| crystal | space group | case | theory | near-Fermi-level density of states (DOS, window half-width ≈ 0.4 eV) [states/eV per atom] |
|---|---|---|---|---|
| rocksalt NbC | - | W on the Nb site, substitution level 1/16 | mBEEF | 0.350 |
| AuPd₁₄Zr | P4/mmm | - | HISS | 0.712 |
| Si2CGe | Pmc21 | neutral Ge vacancy (site 2 of 2), 32-atom cell | PBEsol | 0.148 |
| CdCu₂Ca₅ | Fmmm | - | r²SCAN-L | 0.695 |